At the DFT-r2SCAN level, hexagonal NbPdGe (P63mc) shows an average volume per atom of 16.0 A^3/atom.
According to DFT-r2SCAN, tetragonal TiRh2Zn (P4/mmm) has an average volume per atom of 13.9 A^3/atom.
At the AM05 level, tetragonal TiNbMoGa (P4mm) shows an average volume per atom of 15.7 A^3/atom.
At the DFT-r2SCAN level, TiV2WN4 (P3m1) shows an average volume per atom of 9.2 A^3/atom.